According to HSE06-D3(BJ)//r²SCAN+rVV10, the reaction BH3(g) + H* → BH2* + H2(g) (exchange with a surface group; the two bonds swap partners) at a surface Si atom on H-terminated Si(001)-(2×1) under +3.0% biaxial strain (slab model with a 2.51 nm² lateral cell) (remark: not checked against measurements) has an E<sub>ads</sub> before reaction (negative = bound) of -0.93 eV, a reaction energy from separated reactants to separated products of -0.13 eV, an energy change from separated reactants to products still adsorbed on the surface of -0.19 eV and a desorption energy E<sub>des</sub> (gaseous product) of 0.07 eV.
According to r²SCAN+rVV10, the reaction O-Hf(NEtMe)3* + H2O2 → O-Hf(NEtMe)2(OOH)* + HNEtMe (co-reactant's ligand exchange; following O-H* + Hf(NEtMe)4 → O-Hf(NEtMe)3* + HNEtMe; the grafted Hf is bonded to one O and one OH of the surface) on α-cristobalite SiO2(101) with 4.9 single silanols per nm² (1.63 nm² cell) (remark: not checked against measurements) has an E<sub>ads</sub> before reaction (negative = bound) of -0.80 eV, a reaction energy from separated reactants to separated products of -0.61 eV, a reaction energy for the lowest-energy site found, between separated reactants and separated products of -1.05 eV, an energy change from separated reactants to products still adsorbed on the surface of -1.36 eV and a desorption energy E<sub>des</sub> (gaseous product) of 0.75 eV.